r²SCAN+rVV10 gives a surface Al atom (bonded to 3 N, and to F of the adsorbate; level with the adsorbate-free surface's top heavy atom; one of 4 alike) beside reacted MoF6 (split into F4Mo (on Al and N) and 2 × F (on Al)) on clean (10-10) surface of AlN (adsorbate coverage of 1.08 per nm²) (remark: other products may be lower) a shortest bond length Al-N of 1.78 Å, a longest bond length Al-N of 1.92 Å and a bond length Al-F (to the adsorbate) of 1.81 Å.